Computed values

Compound, Symmetry, System, Method, Transverse strain along [010] at 1% tensile strain [%], Transverse strain along [010] at 2.5% tensile strain [%], Transverse strain along [010] at 5% tensile strain [%]
Ru, Fm-3m, "under a constant hydrostatic pressure of 4 GPa, in tension along [100], other stresses relaxed, stress and strain counted from the hydrostatic state", r²SCAN, -0.3, -0.8, -1.5